First-principles data

formula	space group	theory	first-neighbor distance r(Au–Ga) [Å]	first-neighbor distance r(Cu–Au) [Å]	first-neighbor distance r(Y–Au) [Å]
YCuAu4Ga2	R-3m	r²SCAN	2.63	2.67	3.02